Calculated properties

Compound & System & Theory & Remark & Mean optical permittivity \\
\hline
Hf₀.₂₅Zr₀.₇₅O₂ (Pca2₁) doped with Si at 3.12% of the cation sublattice & zero pressure, one Zr₂₄Hf₇SiO₆₄ SQS & HSE06 & not checked against measurements & 4.58 \\